First-principles data

Crystal	Symmetry	System	Theory	Remark	Result	experiment
In2GaSb3	Imm2	-	DFT (PBE)	-	volume 34.2 Å³/atom	-
vacancy-ordered double perovskite rubidium chloroplatinate	Fm-3m	Cs dopant on a Rb site, 1/8 substitution	DFT (PBEsol)	-	lattice constant a 9.925 Å; mean distance from the doped site to its 12 nearest neighbours 3.556 Å; change in volume per atom 1.226 %	-
Sr2CuO3	Immm	(001) surface, 6.4 Å film	r2SCAN meta-GGA	-	work function 2.15 eV	-
Ta2W	P4/mmm	vanadium dopant on a Ta site (next to 8 Ta), 1/16 substitution	r2SCAN meta-GGA	-	density of states within about 0.4 eV of the Fermi level 0.902 states/eV per atom	-
PtSeTe(11-20) surface	P3m1	7.8 Å slab	DFT (PBEsol)	-	work function 5.05 eV	-
Ni4InSb	P-6m2	-	DFT-LDA	doubtful: it includes the strain energy of another functional's geometry	formation energy -0.04 eV/atom	-
Al2PAs	P1	-	SCAN	-	computed band gap 1.76 eV	-
SnPtS2Se2	P3m1	neutral Sn-on-S antisite (next to 3 Sn), vs. pure elements, 24 atoms/cell	optB88-vdW	-	formation energy 1.66 eV	-
Sb4SeTe5	P1	neutral Sb vacancy (site 3 of 4), 30-atom cell	PBE+D3(BJ)	-	mean outward shift of the defect site's first shell of neighbours -0.089 Å; largest shift of a host atom 0.193 Å	-
InGaSb2	P3m1	Te substituting for Sb (next to 3 Ga and 1 In), 12.5% Te	PBEsol+D3(BJ)	-	computed gap between filled and empty levels 0.000 eV	-
ZrMoTeO8	P3m1	-	GW (G0W0@PBE)	-	computed band gap 5.40 eV	-
boron subphosphide(0001) surface	R-3m	7.9 Å slab	DFT (PBE)	-	electron affinity 4.26 eV	-
ordered Ga0.2Al0.8Sb	Imm2	-	DFT (PBEsol)	-	computed widest gap near the Fermi level 0.901 eV; computed gap between filled and empty levels 0.901 eV	Ga0.2Al0.8Sb (alloy, F-43m): band gap 1.49 eV (300 K, cast ingot, p-type 8.6e17 to 2.8e18 cm-3, optical)
pyrite-type PtSb2	Pa-3	(111) surface, 7.5 Å film	DFT (PBEsol)	doubtful: the cell's symmetry or starting geometry may have kept it from a lower structure	surface energy 1.34 J/m2	-
stishovite (silicon(IV) oxide)	-	(101) facet, 6.8 Å slab	rVV10	-	ionization potential 7.25 eV	SiO2 (amorphous): ionisation energy 9.4 eV
CuPt-ordered Al0.5Ga0.5As(11-20) surface	-	10.2 Å slab	WC	-	computed band gap 0.83 eV	-